Simulation summary

HSE06 gives Al replacing Si near the interface of SiO2 on Si(001) (Si side of interface 1, d = 3.6 Å) (remark: one site in one model; one charge is only metastable; this method missed its lab check) an E(+1/0) − EV, with EV of Si of -0.15 eV.